Simulation summary

1. gas-phase BBr3 + Al(CH3)3 ligand-exchange product complex before dissociation into BBr2CH3 and Al(CH3)2Br, S = 0: ωB97M-V//ωB97X-D3(BJ) (remark: not checked against measurements) ΔH(298 K) relative to separated reactants -168.5 kJ mol⁻¹
2. product complex (PC) for the silylation Co(CH2CHCH2)(CO)3(g) + SiH2Cl2(g) → Co(SiHCl2)(CO)3(g) + CH3CHCH2(g), S = 0: r2SCAN-D4//ωB97X-D3(BJ) (remark: not checked against measurements) ΔH(298 K) relative to separated reactants -81.8 kJ mol⁻¹
3. gas-phase NbF5 + Al(CH3)3 ligand-exchange product complex before dissociation into Nb(CH3)F4 and Al(CH3)2F, S = 0: PBE0-D3(BJ)//ωB97X-D3(BJ) (remark: not checked against measurements) ΔH(298 K) relative to separated reactants -154.5 kJ mol⁻¹
4. intermediate minimum on the potential energy surface for the gas-phase oxidative addition RhCl(PF3) + SiH2Cl2 → RhH(SiHCl2)Cl(PF3), spin multiplicity 3, containing both old and new bonds: ωB97M-V//ωB97X-D3(BJ) (remark: not checked against measurements) ΔH(298 K) relative to separated reactants -50.9 kJ mol⁻¹
5. the reactant complex of the gas-phase reaction Mo(CO)5 + HOSiH2OSiH2OH → MoH(OSiH2OSiH2OH)(CO)5, singlet; second reactant: a molecular model of a pair of neighbouring silanols; surface modeled: silica: PBE0-D3(BJ)//ωB97X-D3(BJ) (remark: not checked against measurements) ΔH(298 K) relative to separated reactants -92.2 kJ mol⁻¹
6. gas-phase adduct of Mo(CO)5 with SiH2Cl2 preceding oxidative addition to form Mo(SiH2Cl)Cl(CO)5, S = 0: PW6B95-D3(BJ)//ωB97X-D3(BJ) (remark: not checked against measurements) ΔH(298 K) relative to separated reactants -75.3 kJ mol⁻¹
7. an intermediate of the gas-phase ligand exchange In(CH3)3 + Al(C2H5)3 → In(C2H5)(CH3)2 + Al(C2H5)2(CH3), singlet, with both the old and the new bonds: r2SCAN-D4//ωB97X-D3(BJ) (remark: not checked against measurements) ΔH(298 K) relative to separated reactants -69.1 kJ mol⁻¹
8. the reactant complex of the gas-phase ligand exchange InF3 + Si2H6 → InHF2 + SiH3SiH2F, singlet: r2SCAN-D4//ωB97X-D3(BJ) (remark: not checked against measurements) ΔH(298 K) relative to separated reactants -42.3 kJ mol⁻¹
9. exit-channel complex of the gas-phase TiCl4 + SiH3 → TiCl3 + SiH3Cl abstraction, doublet spin state: r2SCAN-D4//ωB97X-D3(BJ) (remark: not checked against measurements) ΔH(298 K) relative to separated reactants -74.7 kJ mol⁻¹
10. an intermediate of the gas-phase ligand exchange HfF4 + BH3 → HfHF3 + BH2F, singlet, with both the old and the new bonds: ωB97M-V//ωB97X-D3(BJ) (remark: not checked against measurements) ΔH(298 K) relative to separated reactants -66.2 kJ mol⁻¹
11. intermediate in the gas-phase formation of TaBr4Cl and AlBrCl2 from TaBr5 and AlCl3 via ligand exchange, total spin 0, having both the existing and the new bonds: ωB97M-V//ωB97X-D3(BJ) (remark: not checked against measurements) ΔH(298 K) relative to separated reactants -97.6 kJ mol⁻¹
12. gas-phase GaF3 + AlH3 ligand-exchange product complex before dissociation into GaHF2 and AlH2F, S = 0: r2SCAN-D4//ωB97X-D3(BJ) (remark: not checked against measurements) ΔH(298 K) relative to separated reactants -325.0 kJ mol⁻¹